Calculated properties

- TlNbCl6 [C2/c]: r²SCAN+rVV10 lowest optic-mode frequency ω_opt,min 21 cm^-1, maximum phonon frequency ω_max at Γ (with NAC) 383 cm^-1
- Ba2TeI2 [R-3m]: r²SCAN+rVV10 lowest optic-mode frequency ω_opt,min 41 cm^-1, maximum phonon frequency ω_max 135 cm^-1
- Ba2PtTe [Fm-3m]: r²SCAN+rVV10 lowest optic-mode frequency ω_opt,min 28 cm^-1, maximum phonon frequency ω_max at Γ (with NAC) 138 cm^-1
- KBeBr3 [Immm]: r²SCAN+rVV10 lowest optic-mode frequency ω_opt,min -21 cm^-1, maximum phonon frequency ω_max at Γ (with NAC) 607 cm^-1